GW (G0W0@PBE) gives tetragonal ordered Mg0.5Zn0.5Se (space group P-4m2) a calculated Eg of 2.68 eV.

hybrid DFT (HSE06) gives cubic Sr3AsSb (space group Pm-3m) (pressure: 1.5 GPa) a calculated Eg of 0.90 eV.

DFT-PBEsol predicts that rhombohedral lithium hafnium oxide Li8HfO6 (space group R-3) (pressure: 2.5 GPa) has a calculated Eg of 5.47 eV.

hybrid DFT (HSE06) predicts that trigonal scandium aluminum nitride ScAl2N3 (space group P-3m1) has a calculated Eg of 3.22 eV.

vdW-DF2 gives rhombohedral cadmium hafnium oxide CdHfO3 (space group R3c) a calculated Eg of 2.13 eV.

mBJ predicts that Cd2InVO6 (space group C2/m) (-1% uniaxial strain along [001]) has a calculated Eg of 2.24 eV.

DFT-PBEsol gives tetragonal gallium aluminum antimonide Ga2AlSb3 (space group I-4m2) (-3% (001) biaxial strain, out-of-plane dimension fixed) a calculated Eg of 0.65 eV.

DFT-PBE predicts that cubic calcium tantalum vanadium oxide CaTaVO6 (space group F-43m) has a calculated Eg of 0.67 eV.

HSE06@PBE predicts that Ga6Se5S (space group Cm) has a calculated Eg of 1.66 eV.

HSE06@PBE gives rhombohedral lanthanum yttrium oxide La5YO9 (space group R3) a calculated Eg of 5.69 eV.

HSE06@PBE gives 3C-SiC (space group F-43m) a calculated Eg of 2.28 eV. Experiment gives it a band gap of 2.4 eV (beta).

DFT (r2SCAN) gives rhombohedral ZnK4AsP (space group R3m) a calculated Eg of 1.22 eV.

DFT-PBE gives cubic NaPF6 (space group Fm-3m) a calculated Eg of 7.06 eV.

DFT-PBE predicts that W2SeTe3 (space group P3m1) (P3m1 order with 7% unlike pairs) has a calculated Eg of 0.70 eV.

DFT-PBE predicts that monoclinic ordered Ge0.5Si0.5O2 (space group P21) (+1.5% (001) biaxial strain, out-of-plane dimension fixed) has a calculated Eg of 3.95 eV.

PBE0 gives Ga4P2AsSb (space group P-42m) a calculated Eg of 1.57 eV.

DFT-PBEsol gives trigonal ordered ZrW0.5Mo1.5N3 (space group P3m1) (-2% equibiaxial strain in (11-20)) a calculated Eg of 0.00 eV.

HSE06@PBE predicts that trigonal lanthanum bismuth aluminum oxide LaBiAl2O6 (space group P-3m1) has a calculated Eg of 3.28 eV.

WC predicts that hexagonal potassium mercury bismuth antimonide K2Hg2BiSb (space group P-6m2) (pressure: 3 GPa) has a calculated Eg of 0.00 eV.

HSE06@PBE gives cubic ordered Zn0.5Cd0.5Ga2O4 (space group F-43m) a calculated Eg of 3.60 eV.

DFT-PBE predicts that tetragonal InMn6GeC2 (space group P4/mmm) has a calculated Eg of 0.00 eV.

GW (G0W0@PBEsol) gives SrTiO3 (space group P4mm) a calculated Eg of 3.46 eV. Measurements on SrTiO3 (perovskite, Pm-3m) find a band gap of 3.25 eV (indirect).

HSE06@PBE predicts that hexagonal SiSe2 (space group P6222) has a calculated Eg of 1.77 eV. In experiments on SiSe2 (phase not stated), the band gap is 2.4 eV.

GW (G0W0@PBE) gives tetragonal InKClBr (space group P4mm) a calculated Eg of 3.99 eV.